Simulation summary

amorphous In-Zn oxide (In:Zn = 5:1), O atom (bonded to 3 In and 1 Zn; 3.83 Å from the defect) at interstitial H (charge +1; as a hydroxyl; nearest metals In at 2.6 Å, In at 2.8 Å, In at 2.9 Å, In at 2.9 Å and In at 3.1 Å) by LAK on r2SCAN geometries (remark: such values missed their lab check; a learned potential made the glass) → ¹⁷O NMR quadrupolar coupling parameter C_Q -1.80 MHz
a-Ga-Zn-O (cation ratio Ga:Zn = 2:1), O atom (bonded to 3 Ga and 1 Zn; 3.70 Å from the defect) at an O vacancy (charge 0; the missing O was bonded to 2 Ga and 1 Zn; nearest metals Zn at 1.5 Å, Ga at 1.6 Å, Ga at 1.8 Å, Ga at 3.1 Å and Ga at 3.3 Å) by LAK on r2SCAN geometries (remark: such values missed their lab check; a learned potential made the glass) → ¹⁷O NMR quadrupolar coupling parameter C_Q 2.11 MHz
amorphous In-Zn oxide (In:Zn = 1:2), O atom (bonded to 2 In and 2 Zn; 2.95 Å from the defect) at interstitial H (charge -1; as H on metal; nearest metals Zn at 1.6 Å, In at 2.2 Å, Zn at 2.4 Å, Zn at 3.1 Å and In at 3.3 Å) by LAK on r2SCAN geometries (remark: such values missed their lab check; a learned potential made the glass; usually not the lowest form at this charge) → ¹⁷O NMR quadrupolar coupling parameter C_Q -2.44 MHz
a-In-Ga-O (cation ratio In:Ga = 1:5), O atom (bonded to 3 Ga; 3.64 Å from the defect) at an O vacancy (charge 0; the missing O was bonded to 3 Ga; nearest metals Ga at 1.9 Å, Ga at 2.2 Å, Ga at 2.4 Å, Ga at 2.6 Å and Ga at 3.9 Å) by LAK on r2SCAN geometries (remark: such values missed their lab check; a learned potential made the glass; the sign means little, as η is near 1) → ¹⁷O NMR quadrupolar coupling parameter C_Q 3.84 MHz
amorphous mixed oxide of indium, gallium and zinc in the atomic proportions 10:1:1, O atom (bonded to 3 In at 2.02 to 2.05 Å), defect-free, quenched sample 7 by r2SCAN with semicore states (remark: such values missed their lab check; a learned potential made the glass) → ¹⁷O NMR quadrupolar coupling parameter C_Q 3.55 MHz
a-In-Ga-O (cation ratio In:Ga = 2:1), O atom (bonded to 2 In and 1 Ga at 1.83 to 2.16 Å), defect-free, quenched sample 5 by r2SCAN with semicore states (remark: such values missed their lab check; a learned potential made the glass) → ¹⁷O NMR quadrupolar coupling parameter C_Q 5.31 MHz
amorphous mixed oxide of indium, gallium and zinc in the atomic proportions 1:2:1, O atom (bonded to 2 In and 1 Ga; 3.90 Å from the defect) at interstitial H (charge +1; as a hydroxyl; nearest metals Ga at 2.5 Å, Zn at 2.5 Å, Zn at 2.6 Å, In at 2.8 Å and Ga at 3.0 Å) by LAK on r2SCAN geometries (remark: such values missed their lab check; a learned potential made the glass) → ¹⁷O NMR quadrupolar coupling parameter C_Q 4.97 MHz
a-Ga-Zn-O (cation ratio Ga:Zn = 1:5), O atom (bonded to 4 Zn; 3.86 Å from the defect) at an O vacancy holding one H (charge +1; as H on metal; the missing O was bonded to 5 Zn; nearest metals Zn at 2.1 Å, Zn at 2.1 Å, Zn at 2.4 Å, Zn at 2.4 Å and Zn at 2.8 Å) by r²SCAN (remark: such values missed their lab check; a learned potential made the glass) → ¹⁷O NMR quadrupolar coupling parameter C_Q 2.46 MHz, η_Q 0.58
amorphous mixed oxide of indium, gallium and zinc in the atomic proportions 2:1:1, O atom (of a hydroxyl; neighbours Ga at 1.91 Å (which has 5 O), Zn at 2.15 Å (4 O); H at 0.977 Å; 0.98 Å from the defect) at interstitial H (charge -1; as a hydroxyl; nearest metals Ga at 2.4 Å, In at 2.5 Å, Ga at 2.7 Å, Zn at 2.7 Å and In at 2.7 Å) by LAK on r2SCAN geometries (remark: such values missed their lab check; a learned potential made the glass; metals trap two of the electrons, and in HSE06 such forms are almost never as stable as charge +1; includes a lasting rearrangement of the glass) → ¹⁷O NMR quadrupolar coupling parameter C_Q -5.72 MHz, η_Q 0.62
amorphous Ga-Zn oxide (Ga:Zn = 1:1), O atom (bonded to 1 Ga and 2 Zn at 1.80 to 1.94 Å), defect-free, quenched sample 8 by LAK on r2SCAN geometries (remark: such values missed their lab check; a learned potential made the glass) → ¹⁷O NMR quadrupolar coupling parameter C_Q 3.76 MHz
amorphous mixed oxide of indium, gallium and zinc in the atomic proportions 1:1:4, O atom (bonded to 1 Ga and 2 Zn; 2.96 Å from the defect) at an O vacancy with one H 3.4 Å away (charge -1; as H on metal; the missing O was bonded to 1 Ga and 2 Zn; the metals nearest to the vacant site are Zn at 1.6 Å, Zn at 1.7 Å, Zn at 2.1 Å, Zn at 2.2 Å and Zn at 3.3 Å) by LAK on r2SCAN geometries (remark: such values missed their lab check; a learned potential made the glass; it may ionize in a larger cell; metals trap two of the electrons, and in HSE06 such forms are almost never as stable as charge +1; includes a lasting rearrangement of the glass) → ¹⁷O NMR quadrupolar coupling parameter C_Q 4.17 MHz
amorphous mixed oxide of indium, gallium and zinc in the atomic proportions 2:3:1, O atom (bonded to 2 In and 2 Ga; to 1 In and 2 Ga without the defect; 3.68 Å from the defect) at an O vacancy (charge +2; the missing O was bonded to 2 Ga and 1 Zn; nearest metals Ga at 2.0 Å, Zn at 2.1 Å, Zn at 2.7 Å, Ga at 3.2 Å and Ga at 3.2 Å) by r²SCAN (remark: such values missed their lab check; a learned potential made the glass; includes a lasting rearrangement of the glass) → ¹⁷O NMR quadrupolar coupling parameter C_Q -3.06 MHz, η_Q 0.53
a-In-Ga-O (cation ratio In:Ga = 3:1), O atom (neighbours In at 2.06 Å (which has 5 O), In at 2.14 Å (5 O), In at 2.36 Å (6 O), In at 2.42 Å (6 O); 3.62 Å from the defect) at an O vacancy (charge +2; the missing O was bonded to 4 In; nearest metals In at 2.1 Å, In at 2.2 Å, In at 2.4 Å, In at 2.6 Å and In at 3.5 Å) by HSE06 on r2SCAN geometries (remark: such values missed their lab check; a learned potential made the glass; the structure isn't a minimum in HSE06) → ¹⁷O NMR quadrupolar coupling parameter C_Q -2.85 MHz, η_Q 0.67
amorphous mixed oxide of indium, gallium and zinc in the atomic proportions 2:1:3, O atom (bonded to 2 In and 2 Ga at 2.03 to 2.25 Å), defect-free, quenched sample 4 by r2SCAN with semicore states (remark: such values missed their lab check; a learned potential made the glass) → ¹⁷O NMR quadrupolar coupling parameter C_Q 3.34 MHz
amorphous mixed oxide of indium, gallium and zinc in the atomic proportions 3:1:1, O atom (bonded to 2 In and 1 Zn; 3.11 Å from the defect) at an O vacancy holding one H (charge -1; as H on metal; the missing O was bonded to 2 In and 1 Ga; nearest metals In at 2.0 Å, Ga at 2.2 Å, In at 2.3 Å, In at 3.4 Å and Ga at 3.6 Å) by r²SCAN (remark: such values missed their lab check; a learned potential made the glass; metals trap two of the electrons, and in HSE06 such forms are almost never as stable as charge +1) → ¹⁷O NMR quadrupolar coupling parameter C_Q 4.36 MHz, η_Q 0.69
a-In-Ga-O (cation ratio In:Ga = 1:2), O atom (bonded to 1 In and 2 Ga; 2.66 Å from the defect) at an O vacancy holding one H (charge +1; as H on metal; the missing O was bonded to 1 In and 2 Ga; nearest metals Ga at 1.8 Å, Ga at 1.9 Å, In at 2.1 Å, Ga at 3.0 Å and Ga at 3.3 Å) by HSE06 on r2SCAN geometries (remark: such values missed their lab check; a learned potential made the glass) → ¹⁷O NMR quadrupolar coupling parameter C_Q 5.85 MHz